DFT results

With hybrid DFT (HSE06), we obtain for a threefold-coordinated Ge with two Si and one Ge neighbours and an unpaired dangling bond, near SiO<sub>2</sub> on relaxed Si<sub>0.25</sub>Ge<sub>0.75</sub>(001) (at a depth of 1.4 Å in the Si<sub>0.25</sub>Ge<sub>0.75</sub> from interface 1) (remark: one site in one model; this method failed its lab check on Si and SiC) a (0/-1) charge transition level above the VBM of Si<sub>0.25</sub>Ge<sub>0.75</sub> of 0.51 eV.